Computed values

Calculations on the point defect Re_{i} in diamond cubic silicon (charge -1, spin 1, about Td symmetry, nucleus: Re with 10 Si at 2.46 to 2.71 Å, part of the defect and with the most spin) with PBEsol on HSE06 geometries (remark: sensitive to the k-mesh) yield a spin-up minus spin-down electron count in the atom's Voronoi cell of 0.297 electrons.
With HSE06 hybrid DFT, we obtain for the point defect v_{Si} in beta-silicon carbide (3C polytype, charge +1, spin 1/2, about C2v symmetry, nucleus: Si with 4 C at 1.87 to 1.90 Å, 3.72 Å from the atom with the most spin, mean of 2 alike) (remark: a lower, rearranged state exists; the state is in doubt; may be spin-contaminated) a spin-up minus spin-down electron count in the atom's Voronoi cell of -0.002 electrons, a net s-electron spin within the atom's projector augmented-wave sphere of 0.001 electrons, a p-orbital spin population in the atom's PAW sphere of 0.006 electrons and an atomic d spin population ρd (PAW sphere) of -0.004 electrons.
With r2SCAN on HSE06 geometries, we obtain for Si on Hf's site in HfO2 in Pca21 (charge +1, spin 1/2, about C1 symmetry, nucleus: Si with 6 O at 1.78 to 1.87 Å, part of the defect, 1.78 Å from the atom with the most spin) (remark: the electron may be partly the host's own) a spin-up minus spin-down electron count in the atom's Voronoi cell of -0.013 electrons.